Crystal; Symmetry; Functional; Result
Mg4O3F2; C2/m, no. 12; HLE17; directional harmonic mean hole mass ⟨1/m_h*⟩⁻¹ 3.071 m_e
MgScGe2; P4/mmm, no. 123; HISS; volume per atom 18.4 Å³/atom